Computed values

a-HfO<sub>2</sub> (6.7 OH/nm²), reaction MoCl5 → MoCl4* + Cl* at a full inhibitor layer of (dimethylamino)trimethylsilane (bound by SiMe3(NMe2) + H* → SiC3H9* + C2H7N; 2.5 per nm²), 1.19 nm² surface unit cell, gas-phase pressure of 10 Pa by transition-state theory on optB88-vdW//r2SCAN+rVV10 (remark: not checked against measurements; one patch of a glass that a learned potential made; the product can fall back, so it assumes a further step that takes 1 s; with estimated vibrations) → log10 of the net rate per site in s⁻¹, ignoring competing reactions (250 °C) -15.5, log10 of the net rate per site in s⁻¹, ignoring competing reactions (400 °C) -15.2, log10 of the net rate per site in s⁻¹, ignoring competing reactions (550 °C) -14.9
bare molybdenum(110), reaction Ru(tmm)(CO)3 → C7H5O3Ru* + H* (by C-H scission; Ru(tmm)(CO)3 = tricarbonyl(trimethylenemethane)ruthenium) at a full inhibitor layer of ethanol (bound by EtOH → C2H5O* + ½ H2; 5.9 per nm²), less one molecule per cell,, 1.54 nm² surface unit cell, gas-phase pressure of 10 Pa by transition-state theory on rev-vdW-DF2//r2SCAN+rVV10 (remark: not checked against measurements; a lower path may exist; assumes that the H is carried off; from a constrained structure, not a true saddle; the inhibitors move aside, over an unknown barrier; the reference layer relaxed to a lower form; the top may be a constrained point on the way into the layer; with estimated vibrations) → log10 of the net rate per site in s⁻¹, ignoring competing reactions (150 °C) -10.5, log10 of the net rate per site in s⁻¹, ignoring competing reactions (250 °C) -8.8, log10 of the net rate per site in s⁻¹, ignoring competing reactions (350 °C) -7.7
a-SiO<sub>2</sub> (4.1 OH/nm²), reaction [CH3O3S]* + MoO2Cl2 → Cl* + [CH3O3S]MoO2Cl at a full inhibitor layer of methanesulfonic acid (bound by MeSO3H + OH* → CH3SO3* + H2O; 3.4 per nm²), less one molecule per cell,, 1.45 nm² surface unit cell, gas-phase pressure of 10 Pa by transition-state theory on ωB97M-V//r2SCAN+rVV10 (remark: not checked against measurements; one patch of a glass that a learned potential made; the slab has a lower form; with estimated vibrations) → log10 of the net rate per site in s⁻¹, ignoring competing reactions (250 °C) -8.2, log10 of the net rate per site in s⁻¹, ignoring competing reactions (400 °C) -6.6, log10 of the net rate per site in s⁻¹, ignoring competing reactions (550 °C) -5.5
bare copper(111), reaction Ru(EtCp)2 → C14H17Ru* + H* (by C-H scission; Ru(EtCp)2 = bis(ethylcyclopentadienyl)ruthenium) at a full inhibitor layer of pyridine (bound by pyridine → C5H4N* + ½ H2; 4.7 per nm²), 1.48 nm² surface unit cell, gas-phase pressure of 10 Pa by transition-state theory on optB88-vdW//r2SCAN+rVV10 (remark: not checked against measurements; assumes that the H is carried off; the inhibitors move aside, over an unknown barrier; with estimated vibrations) → log10 of the net rate per site in s⁻¹, ignoring competing reactions (150 °C) -22.3, log10 of the net rate per site in s⁻¹, ignoring competing reactions (250 °C) -18.2, log10 of the net rate per site in s⁻¹, ignoring competing reactions (350 °C) -15.3
a-Al<sub>2</sub>O<sub>3</sub> (7.2 OH/nm²), reaction O-H* + Ru(EtCp)2 → O-Ru(EtCp)* + EtCpH (Ru(EtCp)2 = bis(ethylcyclopentadienyl)ruthenium) at a full inhibitor layer of ethanol (bound by EtOH + OH* → C2H5O* + H2O; 5.4 per nm²), less one molecule per cell,, 1.11 nm² surface unit cell, gas-phase pressure of 10 Pa by transition-state theory on r2SCAN+rVV10 (remark: not checked against measurements; no saddle was found; one patch of a glass that a learned potential made; the products lie above the transition state; the slab has a lower form; with estimated vibrations) → log10 of the net rate per site in s⁻¹, ignoring competing reactions (150 °C) -22.0, log10 of the net rate per site in s⁻¹, ignoring competing reactions (250 °C) -18.2, log10 of the net rate per site in s⁻¹, ignoring competing reactions (350 °C) -15.7
pristine TiN(100), reaction Ru(dmbd)(CO)3 → Ru(CO)3* + dmbd* (Ru(dmbd)(CO)3 = tricarbonyl(2,3-dimethylbutadiene)ruthenium) at a full inhibitor layer of butylphosphonic acid (bound by BuPO3H2 → PC4H10O3* + ½ H2; 5.6 per nm²), less one molecule per cell,, 1.78 nm² surface unit cell, gas-phase pressure of 10 Pa by transition-state theory on rev-vdW-DF2//r2SCAN+rVV10 (remark: not checked against measurements; a surface atom is drawn up, over an unknown barrier; from a constrained structure, not a true saddle; its electronic state is in doubt; the final products' energy is unknown; the top may be a constrained point on the way into the layer; with estimated vibrations) → log10 of the net rate per site in s⁻¹, ignoring competing reactions (150 °C) -95.8, log10 of the net rate per site in s⁻¹, ignoring competing reactions (250 °C) -78.0, log10 of the net rate per site in s⁻¹, ignoring competing reactions (350 °C) -65.9
bare ruthenium(0001), reaction Ru(EtCp)(NC4H4) → Ru(EtCp)* + NC4H4* (Ru(EtCp)(NC4H4) = (ethylcyclopentadienyl)(pyrrolyl)ruthenium) at a full inhibitor layer of acetylacetone (enol) (bound by Hacac → C5H7O2* + ½ H2; 2.5 per nm²), 1.57 nm² surface unit cell, gas-phase pressure of 10 Pa by transition-state theory on rev-vdW-DF2//r2SCAN+rVV10 (remark: not checked against measurements; an unconfirmed saddle; the inhibitors move aside, over an unknown barrier; the product can fall back, so it assumes a further step that takes 1 s; the top may be a constrained point on the way into the layer; with estimated vibrations) → log10 of the net rate per site in s⁻¹, ignoring competing reactions (150 °C) -25.3, log10 of the net rate per site in s⁻¹, ignoring competing reactions (250 °C) -23.1, log10 of the net rate per site in s⁻¹, ignoring competing reactions (350 °C) -21.5
β-Si3N4(0001) with 6.0 OH and 6.0 NH per nm², reaction Hacac → acac* + H* (by O-H scission, opening one of the surface's Si-N bonds; Hacac = acetylacetone (enol)), 1.50 nm² cell, gas at 10 Pa by transition-state theory on HSE06-D3(BJ)//r2SCAN+rVV10 (remark: r2SCAN+rVV10 missed its lab check on sticking probabilities; the product can fall back, so it assumes a further step that takes 1 s; the slab has a lower form; with estimated vibrations) → log10 of the net rate per site in s⁻¹, ignoring competing reactions (150 °C) -24.4, log10 of the net rate per site in s⁻¹, ignoring competing reactions (250 °C) -22.5, log10 of the net rate per site in s⁻¹, ignoring competing reactions (350 °C) -21.2, log10 of the net rate per site in s⁻¹, ignoring competing reactions (450 °C) -20.3
clean C54-TiSi<sub>2</sub>(001), reaction [C2H3O2]* + Ru(tmm)(CO)3 → [C2H3O2]Ru(tmm)(CO)2* + CO (Ru(tmm)(CO)3 = tricarbonyl(trimethylenemethane)ruthenium) at a full inhibitor layer of acetic acid (bound by AcOH → C2H3O2* + H*; 3.2 per nm²), 1.57 nm² surface unit cell, gas-phase pressure of 10 Pa by transition-state theory on r2SCAN+rVV10 (remark: not checked against measurements; the slab has a lower form; with estimated vibrations) → log10 of the net rate per site in s⁻¹, ignoring competing reactions (150 °C) -16.4, log10 of the net rate per site in s⁻¹, ignoring competing reactions (250 °C) -13.7, log10 of the net rate per site in s⁻¹, ignoring competing reactions (350 °C) -11.8
bare platinum(111), reaction MoCl5 → MoCl4* + Cl*, 1.07 nm² surface unit cell, gas-phase pressure of 10 Pa by transition-state theory on r2SCAN+rVV10 (remark: this method missed its lab check on sticking probabilities; includes a change of the surface's moments; its electronic state is in doubt; the product can fall back, so it assumes a further step that takes 1 s) → log10 of the net rate per site in s⁻¹, ignoring competing reactions (150 °C) 2.0, log10 of the net rate per site in s⁻¹, ignoring competing reactions (250 °C) 1.7, log10 of the net rate per site in s⁻¹, ignoring competing reactions (350 °C) 1.5, log10 of the net rate per site in s⁻¹, ignoring competing reactions (450 °C) 1.3
bare tungsten(110), reaction Hf(NMe2)4 → C8H23HfN4* + H* (by C-H scission; Hf(NMe2)4 = tetrakis(dimethylamido)hafnium) at a full inhibitor layer of pyrrole (bound by pyrrole → C4H4N* + ½ H2; 4.7 per nm²), less one molecule per cell,, 1.48 nm² surface unit cell, gas-phase pressure of 10 Pa by transition-state theory on rev-vdW-DF2//r2SCAN+rVV10 (remark: not checked against measurements; assumes that the H is carried off; with estimated vibrations) → log10 of the net rate per site in s⁻¹, ignoring competing reactions (150 °C) -3.1, log10 of the net rate per site in s⁻¹, ignoring competing reactions (250 °C) -3.8, log10 of the net rate per site in s⁻¹, ignoring competing reactions (350 °C) -4.3
amorphous WO3 with 4.1 OH per nm² (a model of tungsten's native oxide), reaction [C2H3O2]* + MoO2Cl2 → Cl* + [C2H3O2]MoO2Cl at a full inhibitor layer of acetic acid (bound by AcOH + OH* → C2H3O2* + H2O; 3.4 per nm²), less one molecule per cell,, 1.46 nm² cell, gas at 10 Pa by transition-state theory on HSE06-D3(BJ)//r2SCAN+rVV10 (remark: not checked against measurements; from a constrained structure, not a true saddle; one patch of a glass that a learned potential made; with estimated vibrations) → log10 of the net rate per site in s⁻¹, ignoring competing reactions (250 °C) -13.1, log10 of the net rate per site in s⁻¹, ignoring competing reactions (400 °C) -10.3, log10 of the net rate per site in s⁻¹, ignoring competing reactions (550 °C) -8.4
disordered RuO<sub>2</sub> on Ru(0001) with an OH density of 3.8 nm⁻² (ruthenium native-oxide model), reaction O-H* + Ru(tmm)(CO)3 → O-Ru(CO)3(tmm·H)* (Ru(tmm)(CO)3 = tricarbonyl(trimethylenemethane)ruthenium) at a full inhibitor layer of (dimethylamino)trimethylsilane (bound by SiMe3(NMe2) + H* → SiC3H9* + C2H7N; 2.5 per nm²), 1.57 nm² surface unit cell, gas-phase pressure of 10 Pa by transition-state theory on optB88-vdW//r2SCAN+rVV10 (remark: not checked against measurements; a surface atom is drawn up, over an unknown barrier; from a constrained structure, not a true saddle; its electronic state is in doubt; one patch of a glass that a learned potential made; the product can fall back, so it assumes a further step that takes 1 s; the true top may be higher; with estimated vibrations) → log10 of the net rate per site in s⁻¹, ignoring competing reactions (150 °C) -22.1, log10 of the net rate per site in s⁻¹, ignoring competing reactions (250 °C) -20.6, log10 of the net rate per site in s⁻¹, ignoring competing reactions (350 °C) -19.5
AlN(0001) surface terminated by NH<sub>2</sub> on three quarters of the top Al and by NH<sub>3</sub> on the remaining quarter, reaction N-H* + Ru(C6H6)(chd) → N-Ru(chd)(C6H6·H)* (Ru(C6H6)(chd) = (benzene)(1,3-cyclohexadiene)ruthenium), 1.00 nm² surface unit cell, gas-phase pressure of 10 Pa by transition-state theory on rev-vdW-DF2//r2SCAN+rVV10 (remark: this method missed its lab check on sticking probabilities; a higher saddle may lie on the way; a lower path may exist; the polar slab has an unscreened field; the product can fall back, so it assumes a further step that takes 1 s; with estimated vibrations) → log10 of the net rate per site in s⁻¹, ignoring competing reactions (150 °C) -40.9, log10 of the net rate per site in s⁻¹, ignoring competing reactions (250 °C) -36.0, log10 of the net rate per site in s⁻¹, ignoring competing reactions (350 °C) -32.6, log10 of the net rate per site in s⁻¹, ignoring competing reactions (450 °C) -30.2
native oxide of molybdenum, modeled as amorphous MoO<sub>3</sub> with 4.1 OH per nm², reaction Hf(NMe2)4 → Hf(NMe2)3* + NMe2* (Hf(NMe2)4 = tetrakis(dimethylamido)hafnium) at a full inhibitor layer of acetic acid (bound by AcOH + OH* → C2H3O2* + H2O; 4.1 per nm²), 1.46 nm² surface unit cell, gas-phase pressure of 10 Pa by transition-state theory on optB88-vdW//r2SCAN+rVV10 (remark: not checked against measurements; a lower path may exist; a structure isn't fully relaxed; from a constrained structure, not a true saddle; includes a rearrangement of the surface; one patch of a glass that a learned potential made; other bonds change too; the product can fall back, so it assumes a further step that takes 1 s; the reference layer relaxed to a lower form; with estimated vibrations) → log10 of the net rate per site in s⁻¹, ignoring competing reactions (150 °C) -1.3, log10 of the net rate per site in s⁻¹, ignoring competing reactions (250 °C) -3.5, log10 of the net rate per site in s⁻¹, ignoring competing reactions (350 °C) -5.5
Cu<sub>2</sub>O(100) with bridging OH at an areal density of 5.6/nm², standing in for copper's native oxide, reaction O-[C6H11]* + Hf(NMe2)4 → O-Hf(NMe2)3* + [C6H11]NMe2 (Hf(NMe2)4 = tetrakis(dimethylamido)hafnium) at a full inhibitor layer of 3-hexyne (bound by hexyne + H* → C6H11*; 2.8 per nm²), 1.43 nm² surface unit cell, gas-phase pressure of 10 Pa by transition-state theory on rev-vdW-DF2//r2SCAN+rVV10 (remark: not checked against measurements; a higher saddle may lie on the way; from a constrained structure, not a true saddle; with estimated vibrations) → log10 of the net rate per site in s⁻¹, ignoring competing reactions (150 °C) -42.1, log10 of the net rate per site in s⁻¹, ignoring competing reactions (250 °C) -35.1, log10 of the net rate per site in s⁻¹, ignoring competing reactions (350 °C) -30.3
bare WC(0001), ending in W, reaction H2 → H* + H*, 0.88 nm² surface unit cell, gas-phase pressure of 10 Pa by transition-state theory on rev-vdW-DF2//r2SCAN+rVV10 (remark: r2SCAN+rVV10 missed its lab check on barriers; assumes that the H is carried off) → log10 of the net rate per site in s⁻¹, ignoring competing reactions (150 °C) 5.2, log10 of the net rate per site in s⁻¹, ignoring competing reactions (250 °C) 5.1, log10 of the net rate per site in s⁻¹, ignoring competing reactions (350 °C) 4.9, log10 of the net rate per site in s⁻¹, ignoring competing reactions (450 °C) 4.8
bare cobalt(0001), reaction Ru(tmm)(CO)3 → C7H5O3Ru* + H* (by C-H scission; Ru(tmm)(CO)3 = tricarbonyl(trimethylenemethane)ruthenium) at a full inhibitor layer of acetylacetone (enol) (bound by Hacac → C5H7O2* + ½ H2; 2.7 per nm²), less one molecule per cell,, 1.47 nm² surface unit cell, gas-phase pressure of 10 Pa by transition-state theory on optB88-vdW//r2SCAN+rVV10 (remark: not checked against measurements; an unconfirmed saddle; assumes that the H is carried off; no path to this product was searched; the inhibitors move aside, over an unknown barrier; with estimated vibrations) → log10 of the net rate per site in s⁻¹, ignoring competing reactions (150 °C) 2.2, log10 of the net rate per site in s⁻¹, ignoring competing reactions (250 °C) 3.9, log10 of the net rate per site in s⁻¹, ignoring competing reactions (350 °C) 4.1
hydroxylated monoclinic ZrO<sub>2</sub>(-111) with 4.5 bridging OH nm⁻², reaction O-H* + HfCpCl3 → O-HfCl3* + CpH (HfCpCl3 = trichloro(cyclopentadienyl)hafnium), 1.33 nm² surface unit cell, gas-phase pressure of 10 Pa by transition-state theory on HSE06-D3(BJ)//r2SCAN+rVV10 (remark: r2SCAN+rVV10 missed its lab check on sticking probabilities; a higher saddle may lie on the way; includes a rearrangement of the surface) → log10 of the net rate per site in s⁻¹, ignoring competing reactions (150 °C) 1.7, log10 of the net rate per site in s⁻¹, ignoring competing reactions (250 °C) 3.7, log10 of the net rate per site in s⁻¹, ignoring competing reactions (350 °C) 4.0, log10 of the net rate per site in s⁻¹, ignoring competing reactions (450 °C) 4.0